| formula | case | method | remark | areal Bader charge density of the bottom Mo [e/nm²] | Bader net charge per nm² of interface, Re [e/nm²] | net sheet charge density of the upper Mo (Bader partitioning) [e/nm²] |
|---|---|---|---|---|---|---|
| Mo/Re/Mo structure with (110)-oriented bcc Mo on both sides of 4 monolayers of (0001)-oriented hcp Re | listed from the bottom up, matched at 14:15:14 surface cells, strained by up to 0.9%, each crystal's close-packed rows turned from the last one's by 11° then 11° | r2SCAN meta-GGA | an idealized interface | 2.3 | -4.6 | 2.3 |